First-principles data

* Ni2TiAl (No. 225): r²SCAN electrical resistivity due to phonon scattering at 300 K in the direction of highest conductivity (r²SCAN plus any spin-orbit coupling correction) 41.94 μΩ-cm
* Ca2Co4Ge3P (No. 99), (103)-oriented surface: r2SCAN+rVV10 surface energy σ 1.40 J m⁻²
* ZrTi2C (Cmmm): r²SCAN mass per unit volume 5.18 g/cc, ΔE vs. competing phases 83 meV/atom, energy of cohesion 6.15 eV/atom, density of states at the Fermi level 0.78 per eV per atom
* Cd2OTe (No. 122): r²SCAN mass per unit volume 6.43 g/cc, ΔE vs. competing phases 125 meV/atom, energy of cohesion 2.60 eV/atom